Calculated properties

| Compound | Space group | Case | Theory | Result |
|---|---|---|---|---|
| Ba4Mg5Y | - | (110) film, about 12 Å thick (on the ordered crystal's own axes) | PBEsol | a-axis length 5.780 Å; lattice parameter b 21.59 Å; avg. NN distance r<sub>NN</sub> 3.428 Å; vertical distance between the top and bottom atoms 9.437 Å |
| BIr<sub>2</sub>LaZn<sub>2</sub> | P4/mmm | - | PBEsol | density of states within about 0.4 eV of the Fermi energy 0.300 states/eV per atom |
| SnSr<sub>2</sub> | - | film with its surfaces parallel to the (001) planes, approx. thickness 10 Å, Eu instead of the outermost Sr | HISS | ionization potential 2.75 eV |
| Sc2Se3 | P21/m | (010) surface, 7.6 Å film | HSE03 | E<sub>vac</sub> − E<sub>CBM</sub> 4.12 eV |